DFT results

CdPb₃Te₂S₂ in Pmmm; r2SCAN meta-GGA (remark: doubtful: the cell and its end members may not have kept one structure); energy of mixing from Pb3CdS4 and Pb3CdTe4 in the Pmmm structure: 116.2 meV/atom